First-principles data

Ag₂AsO₈PSr₂ (Amm2, No. 38) / TPSS (remark: doubtful: it includes the strain energy of another functional's geometry) / energy of mixing from SrAgAsO4 and SrAgPO4 in the Cmcm structure 4.077 meV/atom